DFT results

rigid-ion Morse (force field) run on (100) MgZn₂O₃ surface (C2/m), 8.9 Å film finished: surface energy = 1.96 J/m2
Stillinger-Weber (force field) run on (112̄0) Zn₂SSe surface (P3m1), 7.9 Å film finished: surface energy = 1.04 J/m2
GGA-PBE run on (010) Sc₄AlInN₆ surface (C2/m), 9.4 Å film (remark: doubtful: it includes the strain energy of another functional's geometry) finished: surface energy = 2.45 J/m2
vdW-DF-cx run on (100) WMo surface (Cmmm), 6.3 Å film (remark: doubtful: it includes the strain energy of another functional's geometry) finished: surface energy = 4.20 J/m2
PET-OMat-S (machine-learned potential) run on (100) W₂Mo₃ surface (C2/m), 7.0 Å film finished: surface energy = 3.19 J/m2
WC run on (100) Co₂NiSi₆ surface (Immm), 3.8 Å film (remark: doubtful: it includes the strain energy of another functional's geometry) finished: surface energy = 1.84 J/m2
PBEsol+D3(BJ) run on (112̄0) HgPbSTe surface (R3m), 9.6 Å film (remark: doubtful: it includes the strain energy of another functional's geometry) finished: surface energy = 0.45 J/m2
PET-MAD-S 1.6 (machine-learned potential) run on (110) CuBS₂ surface (I4̄2d), 5.3 Å film finished: surface energy = 0.39 J/m2
GGA-PBEsol run on (110) cubic InN surface, 5.3 Å film finished: surface energy = 1.50 J/m2
GGA-PBEsol run on (112̄0) InAlP₂ surface (P3m1), 6.0 Å film finished: surface energy = 0.78 J/m2
GGA-PBEsol run on (112̄0) KCrS₂ surface (R3̄m), 5.4 Å film finished: surface energy = 0.60 J/m2
revPBE+D3(BJ) run on InAlSb2 (I-42d), (110) surface, 4.5 Å film (remark: doubtful: it includes the strain energy of another functional's geometry) finished: surface energy = 0.67 J/m2